{"formula": "wurtzite BP (10-10)", "sg": "No. 186", "case": "t_film = 11.0 Å", "xc": "GGA-PBEsol", "electron affinity (EA) [eV]": 4.55}